Calculated properties

crystal  symmetry  system  functional  remark  result
copper (Cu)  No. 225  (100) cleavage with Ni replacing Cu atoms at the fracture plane, 1 Ni per 4 primitive in-plane unit cells (planar density 3.92 × 10¹⁴ cm⁻²), electrically neutral cell, fracture plane between layers initially 1.79 Å apart  RPBE on rescaled r2SCAN geometries  not checked against measurements  relaxed work of separation (both faces together) 2.70 J/m²
lithium tantalate (LiTaO3)  No. 161  cleavage along the (10-11) plane, LiNbO3-type, cut containing steps, periodic in a 5.47 × 9.09 Å cell (angle 86°)  r2SCAN+rVV10 on r2SCAN geometries  not checked against measurements; may depend on the slab's thickness; the slab may have begun to change phase, so it may depend on the thickness  relaxed work of separation (both faces together, for the lowest structure found in r2SCAN) 3.31 J/m²
titanium dioxide (TiO2)  No. 141  cleavage along the (101) plane, O-terminated on both sides, anatase, cleavage through a 1.18 Å gap between atomic planes  r2SCAN  not checked against measurements; may depend on the slab's thickness  relaxed work of separation (both faces together, in the 1×1 cell) 1.393 J/m²
iron monoaluminide (FeAl)  No. 221  cleavage along the (211) plane, cleavage plane bisecting an atomic layer, Al and Fe terminations on the two sides  RPBE on rescaled r2SCAN geometries  not checked against measurements  relaxed work of separation (both faces together, in the 1×1 cell) 4.48 J/m²
AuCu  No. 123  cleavage along the (110) plane, L10 structure, with a stepped cut in a cell of 2.84 × 7.18 Å  r2SCAN  not checked against measurements  relaxed work of separation (both faces together, for the lowest structure found in r2SCAN) 2.53 J/m²
zinc telluride (ZnTe)  No. 216  cleavage along the (100) plane, stepped cleavage surface, 6.12 Å × 6.12 Å surface cell  r2SCAN+rVV10 on r2SCAN geometries  not checked against measurements; the clean faces are a reconstruction, which may need heat to form; may depend on the slab's thickness  relaxed work of separation (both faces together, for the lowest structure found in r2SCAN) 1.129 J/m²
Ru  P63/mmc  cleavage through a sheet of Zn on Ru sites in the (0001) plane, 3.95 Zn per nm² or 1 per 4 primitive cells of the plane, neutral cell, cut between atomic planes 2.13 Å apart  r2SCAN  not checked against measurements; r2SCAN probably overstates the clean faces' magnetism  relaxed work of separation (both faces together) 4.92 J/m²
Mo  Im-3m  cleavage through a sheet of Hf on Mo sites in the (100) plane, 2.52 Hf per nm² or 1 per 4 primitive cells of the plane, neutral cell, cut between atomic planes 1.58 Å apart  r2SCAN  not checked against measurements; r2SCAN probably overstates the clean faces' magnetism  relaxed work of separation (both faces together) 6.55 J/m²
iridium (Ir)  No. 225  (111) cleavage with P replacing Ir atoms at the fracture plane, 1 P per 4 primitive in-plane unit cells (planar density 3.91 × 10¹⁴ cm⁻²), electrically neutral cell, fracture plane between layers initially 2.22 Å apart  RPBE on rescaled r2SCAN geometries  not checked against measurements  relaxed work of separation (both faces together) 3.37 J/m²
GaP  P63mc  cleavage on the (10-10) plane, wurtzite structure, cut between atomic planes 2.22 Å apart, with Ga and P outermost on both sides  r2SCAN+rVV10 on r2SCAN geometries  not checked against measurements  relaxed work of separation (both faces together, in the 1×1 cell) 1.84 J/m²; rigid work of separation (both faces together, unrelaxed) 2.81 J/m²; peak traction (in rigid separation, estimated at r2SCAN's peak opening) 19.3 GPa
cadmium sulfide (CdS)  No. 216  cleavage along the (111) plane, interlayer spacing 2.54 Å at the cut, Cd termination on one face and S on the other  HSE06 on r2SCAN geometries  not checked against measurements; may depend on the slab's thickness  relaxed work of separation (both faces together, in the 1×1 cell) 2.36 J/m²
barium stannate (BaSnO3)  No. 221  cleavage along the (100) plane, cubic perovskite structure, cleaved across a 2.07 Å interlayer gap, exposing an Ba,O layer on one surface and an Sn,O layer on the opposite surface  r2SCAN+rVV10 on r2SCAN geometries  not checked against measurements; may depend on the slab's thickness  relaxed work of separation (both faces together, in the 1×1 cell) 2.81 J/m²; rigid work of separation (both faces together, unrelaxed) 2.92 J/m²
TiB2  P6/mmm  cleavage on the (10-10) plane, AlB2-type structure, cut between atomic planes 0.87 Å apart, with B outermost on one side and Ti on the other  PBEsol on rescaled r2SCAN geometries  not checked against measurements  relaxed work of separation (both faces together, in the 1×1 cell) 9.86 J/m²; rigid work of separation (both faces together, unrelaxed) 10.78 J/m²; peak traction (in rigid separation, estimated at r2SCAN's peak opening) 70.0 GPa
SiO2  P42/mnm  cleavage on the (001) plane, rutile-type structure, cut between atomic planes 1.33 Å apart, with Si and O outermost on both sides  PBEsol on rescaled r2SCAN geometries  not checked against measurements; may depend on the slab's thickness  relaxed work of separation (both faces together, in the 1×1 cell) 5.75 J/m²
bismuth (Bi)  No. 166  cleavage along the (10-11) plane, A7 structure, cut along a stepped path in a 9.06 Å by 9.80 Å in-plane supercell, 62° between the cell vectors  PBEsol on rescaled r2SCAN geometries  not checked against measurements; may depend on the slab's thickness  relaxed work of separation (both faces together, for the lowest structure found in r2SCAN) 1.095 J/m²
Fe  Im-3m  cleavage through a sheet of As on Fe sites in the (100) plane, 3.22 As per nm² or 1 per 4 primitive cells of the plane, neutral cell, cut between atomic planes 1.39 Å apart  r2SCAN+rVV10 on rescaled PBEsol geometries  not checked against measurements  relaxed work of separation (both faces together) 4.76 J/m²
zirconium disulfide (ZrS2)  No. 164  cleavage along the (10-10) plane, 1T polytype, cleaved between atomic planes 1.06 Å apart, S-terminated on both sides  rev-vdW-DF2 on rescaled r2SCAN+rVV10 geometries  not checked against measurements  relaxed work of separation (both faces together, in the 1×1 cell) 1.537 J/m²; rigid work of separation (both faces together, unrelaxed) 1.992 J/m²; peak traction (in rigid separation, estimated at r2SCAN+rVV10's peak opening) 13.8 GPa
magnesium oxide (MgO)  No. 225  cleavage along the (111) plane, stepped cut, 5.93 Å × 5.93 Å cell with a cell angle of 60°  r2SCAN+rVV10 on r2SCAN geometries  not checked against measurements; may depend on the slab's thickness  relaxed work of separation (both faces together, for the lowest structure found in r2SCAN) 5.59 J/m²
gallium oxide (Ga2O3)  No. 12  cleavage along the (010) plane, β-gallia-type structure, axes b < c < a, β = 104°, a cut that shares one atomic plane's atoms between the two sides, with Ga and O outermost on both sides  r2SCAN+rVV10 on r2SCAN geometries  not checked against measurements; a lower structure may be missing; may depend on the slab's thickness; the clean faces are a reconstruction, which may need heat to form  relaxed work of separation (both faces together, in the 1×1 cell) 3.63 J/m²
vanadium (V)  No. 229  cleavage along the (110) plane, bulk interplanar distance at the cut d = 2.11 Å  r2SCAN  not checked against measurements; r2SCAN probably overstates the clean faces' magnetism  relaxed work of separation (both faces together, in the 1×1 cell) 5.26 J/m²; rigid work of separation (both faces together, unrelaxed) 5.35 J/m²; peak traction (in rigid separation) 30.9 GPa; opening at the peak traction 0.8 Å; rigid work of separation per broken bond 0.53 eV
iridium monosilicide (IrSi)  No. 62  cleavage along the (010) plane, MnP-type, b < a < c, cleaved between atomic layers 1.63 Å apart, both faces terminated by Ir and Si  RPBE on rescaled r2SCAN geometries  not checked against measurements; may be of another magnetic state  relaxed work of separation (both faces together, in the 1×1 cell) 3.40 J/m²; rigid work of separation (both faces together, unrelaxed) 3.87 J/m²; peak traction (in rigid separation, estimated at r2SCAN's peak opening) 26.5 GPa
tantalum carbide (TaC)  No. 225  cleavage along the (111) plane, interlayer spacing 1.29 Å at the cut, C termination on one face and Ta on the other  r2SCAN+rVV10 on r2SCAN geometries  not checked against measurements; may depend on the slab's thickness; r2SCAN probably overstates the clean faces' magnetism  relaxed work of separation (both faces together, in the 1×1 cell) 9.29 J/m²
BeCu  No. 221  cleavage along the (111) plane, interlayer spacing 0.77 Å at the cut, Cu termination on one face and Be on the other  r2SCAN+rVV10 on r2SCAN geometries  not checked against measurements  relaxed work of separation (both faces together, in the 1×1 cell) 5.03 J/m²; rigid work of separation (both faces together, unrelaxed) 5.50 J/m²; peak traction (in rigid separation, estimated at r2SCAN's peak opening) 29.8 GPa
boron nitride (BN)  No. 216  cleavage along the (111) plane, stepped cut, 5.11 Å × 5.11 Å cell with a cell angle of 60°  r2SCAN  not checked against measurements; may depend on the slab's thickness; the slab has begun to turn into another phase  relaxed work of separation (both faces together, for the lowest structure found in r2SCAN) 8.44 J/m²